DFT results

derived from Berry phases for the Born charges (r²SCAN+rVV10) predicts that Cs₂MnSnTe₄ (Fddd) has a mean Born effective charge Z* of tin of 2.49 e.